When SiH3CH3 dissociation into CH3 and SiH3 on the Si-terminated (011) surface of MnP-type RhSi (lattice axes b < a < c) is calculated with RPBE//rev-vdW-DF2, the apparent activation energy relative to the gas-phase reactant is 2.12 eV.
We ran r2SCAN meta-GGA on interstitial molecular N2 in amorphous In-Ga-Zn-O with In:Ga:Zn of 3:1:1 (Q = 0, molecular N2 configuration, N–metal coordination number 0 for both atoms) (remark: a learned potential made the glass) and found that its N–N bond length is 1.094 Å, its highest harmonic frequency from a partial Hessian of the defect atoms only is 2375 cm^-1 and its avg. Bader charge per atom of that N is -0.06 e.
We ran r2SCAN+rVV10 on the RuO4/α-MoO3(010) adsorption system, bare surface (0.77 intact molecules per nm²) (remark: not checked against measurements) and found that its adsorption energy (negative if bound) is -0.40 eV.
We ran rev-vdW-DF2 on the reaction CH3C(CH2)CH2* → tmm* + H* on N-terminated ε-TaN(10-11) (tmm: trimethylenemethane) and found that its dTS(C-H), breaking bond is 1.57 Å, its ν_imag of the transition state (magnitude, slab frozen) is 996 cm^-1, its net atomic Bader charges summed over the adsorbate in the transition state is -1.05 e and its E_ZPE(TS) − E_ZPE(IS) is -0.10 eV.
We ran r2SCAN ΔSCF on HSE06 geometries on an added P atom (bonded to 1 O at 1.63 Å and 2 Ge at 2.36 Å; 0.3 Å into the Si0.75Ge0.25 from the Si0.75Ge0.25/SiO2 interface at the channel's lower face) at a Si dangling bond (backed by two Ge and one O) with P in place of the Si (charge 0; 0.3 Å into the Si0.75Ge0.25 from the Si0.75Ge0.25/SiO2 interface at the channel's lower face) in a stack of HfO2/SiO2/Si0.75Ge0.25(001) (channel strained to Si) (remark: atoms' shifts narrowly missed their lab check; one small model of the interface; the alloy is an ordered stand-in) and found that its P 2p3/2 binding energy relative to the Si0.75Ge0.25 VBM, calibrated to one measured peak is 129.97 eV.
When the splitting by F⁻, with water as the solvent, of the Ge–N bond in the Ge(OH)3-NHGe(OH)3 cluster used to model the oxidised surface of a nitride of germanium (3 additional explicit water molecules, 1 M etchant, associative mechanism) is calculated with PBE0-D3(BJ)/SMD//B3LYP-D4 (remark: this method missed its lab check; the change with temperature is unreliable), the log10 k (Eyring, per bond, k in s⁻¹, 80 °C, 1 M etchant) is 4.2.
When Cl on O's site in amorphous In-Ga oxide (In:Ga = 3:1) (mean over sites) is calculated with DD-PBE0 (remark: a learned potential made the glass; not checked against measurements; the sites that gave a value needn't be typical), the reaction energy ΔE for V_O (charge 0) + ½Cl2 → filled site (charge +1) with EF at the conduction band minimum (negative if favourable) is -1.36 eV.
We ran r2SCAN+rVV10 on the etch step *AlF + *F → AlF2(g) (the Al is an adatom, and takes F from the terrace) on Al(111) with its terrace covered by 8.2 F per nm² (lateral cell area of 1.10 nm²) (remark: other bonds change too; the initial surface has a lower form; the open-shell product is less sure) and found that its ZPVE correction to the reaction energy to the isolated products is -0.05 eV.
When the gas-phase reaction CH3C(O)OH + Si(O)(OSiH3)3 → CH2C(O)OH + Si(OH)(OSiH3)3 (second reactant: a molecular model of a non-bridging oxygen, which is an Si-O radical; surface modeled: silica) is calculated with transition-state theory with Eckart tunneling on PBE0-D3(BJ)//ωB97X-D3(BJ) (remark: not checked against measurements; overstated, as the saddle lies below the reactants), the log₁₀ of the second-order rate constant (cm³ molecule⁻¹ s⁻¹) in the infinite-pressure limit at 100 °C is -14.4, the log₁₀ of the second-order rate constant (cm³ molecule⁻¹ s⁻¹) in the infinite-pressure limit at 200 °C is -14.9, the log₁₀ of the second-order rate constant (cm³ molecule⁻¹ s⁻¹) in the infinite-pressure limit at 300 °C is -15.1 and the log₁₀ of the second-order rate constant (cm³ molecule⁻¹ s⁻¹) in the infinite-pressure limit at 400 °C is -15.3.
When the reaction O-H* + MoO2Cl2 → O-MoO2Cl* + HCl at a full inhibitor layer of aniline (bound by aniline + OH* → C6H6N* + H2O; 2.3 per nm²), less one molecule per cell, on hydroxylated ZrO2(-111) in the monoclinic phase, with 4.5 bridging OH/nm² (cell footprint 1.33 nm², gas pressure set to 10 Pa) is calculated with transition-state theory on HSE06-D3(BJ)//r2SCAN+rVV10 (remark: not checked against measurements; no saddle was found; the products lie above the transition state; with estimated vibrations), the log10 of the site-normalized net reaction rate in s⁻¹ at 250 °C, with competing channels neglected is 4.1, the log10 of the site-normalized net reaction rate in s⁻¹ at 400 °C, with competing channels neglected is 4.2 and the log10 of the site-normalized net reaction rate in s⁻¹ at 550 °C, with competing channels neglected is 4.1.
When H_i near the Si3N4/GaN interfaces (polar faces of GaN) (5.4 Å into the GaN from interface 2, the N face, (000-1), of GaN against Si3N4, bonded to 1 Ga + 1 N at charge +1, bonded to 3 Ga at charge -1, Fermi level at the VBM of GaN, against H2 molecules) is calculated with HSE06 hybrid DFT (remark: one site in one model; not checked against measurements), the ΔHf (q = +1) is -0.68 eV and the ΔHf (q = -1) is 4.86 eV.
When a Co atom occupying a Zn lattice site (Co_Zn) in B4 ZnO (charge +1, spin 2, about Cs symmetry, nucleus: Co with 4 O at 1.86 to 1.89 Å, part of the defect and with the most spin) is calculated with HSE06 hybrid DFT (remark: transition-metal guests' couplings missed their lab check; the orbital term is left out, and may be large), the isotropic HFC a_iso for cobalt-59 is -159 MHz and the ⁵⁹Co dipolar hyperfine term A_dip (A∥ = A_iso + 2A_dip) is 45.9 MHz.
When NbN (Fm-3m) (in shear on (111) along [11-2], other stresses relaxed) is calculated with r2SCAN meta-GGA (remark: in r2SCAN the structure is unstable, or nearly so, even before it's strained), the length of the most stretched Nb–N bond at 10.5% shear strain is 2.244 Å.
When a Si atom (bonded to 3 O at 1.62 to 1.63 Å and 1 Si at 2.33 Å; 0.5 Å into the Si0.75Ge0.25 from the interface) in a stack of SiO2/strained-Si0.75Ge0.25(001) (in-plane lattice constant of Si) is calculated with HSE06 hybrid DFT (remark: one small model of the interface; the alloy is an ordered stand-in), the ground-state intrinsic atomic orbital charge q_IAO of Si is 1.44 e.
When the F-B pair (F_i–B_Ge) in diamond-cubic Ge (ground-state structure at each charge state q) is calculated with HSE06 hybrid DFT (remark: the pair may not be bound), the ε(0/-2) − E_VBM at ΔV/V = -1.5% (hydrostatic) is 0.637 eV, the Ev-referenced 0/-2 charge-state transition energy at -2% biaxial strain in the (001) plane, most favourable orientation is 0.508 eV and the Fermi level above EV at which the stable charge state changes between 0 and -2, for the lowest-energy defect orientation at -1% strain under uniaxial stress along [110] is 0.615 eV.
When Zr–O bond cleavage in Zr(OH)3-OZr(OH)3 (a cluster model of ZrO2) by HF in aqueous solution (1 M etchant, 3 more waters treated explicitly, bond from the metal to the incoming group forms first) is calculated with ωB97M-V/C-PCM//B3LYP-D4 (remark: this method missed its lab check; includes the metal's uptake of water; the metal may hold too few waters; forms with a further bridge, which can be much lower, were left out), the free energy of the pre-reaction complex with respect to the isolated reactants at 25 °C is -88.9 kJ mol⁻¹, the ΔG_TS1 relative to the sum of the isolated reactants (Zr–F bond making, T = 25 °C) is -76.4 kJ mol⁻¹, the ΔG(separated reactants → intermediate) at 25 °C, with the bond still intact and a new ligand other than water on the metal is -175.9 kJ mol⁻¹, the ΔG(isolated reactants → transition state 2) for cleavage of the Zr–O bond at 25 °C is -109.7 kJ mol⁻¹ and the Gibbs energy ΔG of the post-reactive complex relative to the reactants at infinite separation (25 °C) is -131.2 kJ mol⁻¹.
We ran RPBE on S substituting for Si at the (103)[010] symmetric tilt grain boundary in C11b MoSi2 (one solute atom per 0.99 nm²) (remark: not checked against measurements) and found that its ΔW_sep per solute atom (Rice-Wang), as-cleaved solute site, negative for embrittlement is -1.73 eV.
When Si-O bond breaking (Al silicate cluster: Si(OH)3-OAl(OH)2(H2O), attacking species: H2O, assisting species: H3PO4, solvent: water) (3 additional explicit water molecules, 1 M etchant, associative mechanism) is calculated with r2SCAN-D4/SMD//B3LYP-D4 (remark: this method missed its lab check; in ωB97M-V/SMD it lies below a neighboring minimum, so is no barrier from that side; includes the metal's uptake of water; the metal may hold too few waters; forms with a further bridge, which can be much lower, were left out), the G_rel of the 2nd TS (H transfer, 25 °C, reference: reactants at infinite separation) is 32.4 kJ mol⁻¹.
When the etch step (*Si)GeH2(OH) + HCl(g) → *SiH + GeH2Cl(OH)(g) (HCl breaking the last Ge-Si back bond) on Si(111), with one H on each top Si atom (1.15 nm² cell) is calculated with transition-state theory on HSE06-D3(BJ)//r2SCAN+rVV10 (remark: r2SCAN+rVV10 missed its lab check on barriers), the log₁₀[r(1 Torr, 25 °C)/s⁻¹] for reaction from the gas phase (r per free site) is -20.7, the log₁₀[r(1 Torr, 250 °C)/s⁻¹] for reaction from the gas phase (r per free site) is -10.7, the log₁₀[r(1 Torr, 600 °C)/s⁻¹] for reaction from the gas phase (r per free site) is -5.3, the log10 of the elementary-step rate constant in s⁻¹ from the adsorbed state at T = 25 °C is -17.8, the log10 of the elementary-step rate constant in s⁻¹ from the adsorbed state at T = 250 °C is -4.9 and the log10 of the elementary-step rate constant in s⁻¹ from the adsorbed state at T = 600 °C is 1.9.
When an isolated pair of neutral Br and Au atoms (lowest electronic state found, classical scattering by the repulsive part of the potential, by centre-of-mass energy) is calculated with scalar-relativistic ωB97M-V (remark: not checked against measurements), the momentum-transfer cross section at 100 eV is 4.93 Å², the momentum-transfer cross section at 300 eV is 3.25 Å², the momentum-transfer cross section at 1000 eV is 1.87 Å² and the momentum-transfer cross section at 3000 eV is 1.03 Å².
When O-vacancy defect in low-density a-InGaZnO4 (4.75 g cm⁻³) (model 3 (168 atoms/cell)) is calculated with DD-PBE0 (remark: a learned potential made the glass; not checked against measurements), the (+2/0) charge transition level below the conduction band minimum, between the most stable site of each charge state is 0.77 eV.
We ran ωB97M-V/SMD//B3LYP-D4 with 12 explicit outer waters on the aqueous half-reaction [CuBr(H2O)4]⁺ + e⁻ ⇌ [CuBr(H2O)3] + H2O (remark: the method's mean absolute error on like measurements is 0.19 V) and found that its standard electrode potential relative to the standard hydrogen electrode (SHE) is 0.41 V.
We ran B2GP-PLYP-D3(BJ)//ωB97X-D3(BJ) on gaseous Pt(PMe3) (name: (trimethylphosphine)platinum) (remark: not checked against measurements) and found that its vertical IE is 7.27 eV and its AIE is 7.07 eV.
When HCl adsorbed on Ru(0001), with a quarter layer of O in hcp hollows (2×2) (coverage 0.99 per nm², intact) is calculated with vdW-DF2 (remark: at best metastable, as a reacted form is lower in r2SCAN+rVV10), the shortest bond length between an Cl atom of the adsorbate and an Ru atom of the surface is 2.83 Å.
When the (5 -1 1) facet of TiN (Fm-3m) (vicinal of (100), no reconstruction, lowest-energy step termination at mid-range μ in PBEsol, lowest CN = 3 (N), N step excess of +0.5 atoms per period over bulk and terrace contributions) is calculated with RPBE on rescaled PBEsol geometries (remark: not checked against measurements), the work function is 3.80 eV.
We ran transition-state theory on HSE06-D3(BJ)//r2SCAN+rVV10 on the reaction N-H* + HfCp2Me2 → N-Hf(C5H5)2Me* + CH4 (HfCp2Me2 = bis(cyclopentadienyl)dimethylhafnium) at a full inhibitor layer of acetylacetone (enol) (bound by Hacac + NH2* → C5H7O2* + NH3; 3.4 per nm²), less one molecule per cell, on a-Si3N4 slab terminated by NH2 (4.3 nm⁻²) and NH (4.3 nm⁻²) (cell footprint 1.16 nm², gas pressure set to 10 Pa) (remark: not checked against measurements; its edge-sharing tetrahedra may be unusually reactive; one patch of a glass that a learned potential made; the slab has a lower form; with estimated vibrations) and found that its Ea(from adsorbed state, 250 °C) in the Arrhenius rate law is 2.76 eV, its log10 of the forward rate constant from the adsorbed state (s⁻¹) at 250 °C is -15.7, its log10(k_−1/s⁻¹) for the reverse step at 250 °C is -3.0 and its lg of the reactive collision probability at the surface at 250 °C is -26.9.
We ran transition-state theory on r2SCAN+rVV10 on the reaction GeH3* → GeH2* + H* (decomposition of an adsorbed fragment; the group's H moves to a surface Si atom that is three or more bonds from its site, and its Ge atom bonds to a surface Si atom that is bonded to its site) at the two atoms of one dimer (Si-GeH3 and Si-H) on otherwise clean Si(001)-2×1 with one C atom in the nearest like top site not bonded to the site (2.36 nm² slab cell) (remark: this method missed its lab check on barriers; a bare dimer is flat rather than buckled in some state; a higher saddle may lie on the way; a spin crossing wasn't calculated; a structure isn't fully relaxed) and found that its log10 k (k in s⁻¹) at 400 °C is 7.0, its log10 k (k in s⁻¹) at 600 °C is 8.2, its log10 k (k in s⁻¹) at 800 °C is 9.0 and its log10 k (k in s⁻¹) at 1000 °C is 9.5.
We ran ωB97M-V//ωB97X-D3(BJ) on the gas-phase dissociation nPrOH⁺ → CH2CH2OH + CH3⁺ (parent molecule: 1-propanol) (remark: not checked against measurements) and found that its fragmentation energy at 0 K is 3.80 eV.
We ran DFT (PBEsol) on Ir (Fm-3m) (tensile loading in the [100] direction, uniaxial stress state) (remark: the same calculation in r2SCAN missed its lab check; in r2SCAN an instability sets in before the peak) and found that its theoretical tensile strength, taken at the first true-stress peak is 53.0 GPa.
We ran PBEsol on rescaled r2SCAN geometries on a freestanding 0.8-nm-thick (0001)-oriented thin film of MoP (P-6m2) (conduction along [11-20] at 300 K, ordered array of 5.5 oxygen adatoms per nm² on the upper face of 5 atomic layers ending in molybdenum on both sides) (remark: not checked against measurements; for the clean film: functionals differ widely on its moments) and found that its ballistic conductance normalised by that of the bare film for the same transport direction is 0.590.
We ran DD-r2SCAN on a Pt atom occupying a Ga lattice site (Pt_Ga) in wurtzite GaN (P63mc) (spin-polarized, total moment 1 μB at charge state +2 and 2 μB at charge state +1) (remark: such values missed their lab check) and found that its Franck–Condon shift dFC in charge state +2, from the geometry of charge state +1 is 0.50 eV, its Huang–Rhys factor on the q = +2 potential energy surface, starting from the q = +1 structure is 14, its effective vibrational energy ħΩ of the charge +2 state along the +2/+1 configuration coordinate is 28 meV, its Franck–Condon shift dFC in charge state +1, from the geometry of charge state +2 is 0.56 eV, its Huang–Rhys factor on the q = +1 potential energy surface, starting from the q = +2 structure is 16 and its effective vibrational energy ħΩ of the charge +1 state along the +2/+1 configuration coordinate is 30 meV.
When Bi(OtBu)3 adsorbed on hydroxylated α-Al2O3(0001), with 15.3 bridging OH per nm² (coverage 0.73 per nm², intact) is calculated with r2SCAN+rVV10 (remark: not checked against measurements), the adsorption energy (negative if bound) is -1.74 eV.